Compound; Space group; Method; Volume [Å³ per atom]
Ag3Au3In; Ama2, No. 40; DFT-r2SCAN; 18.1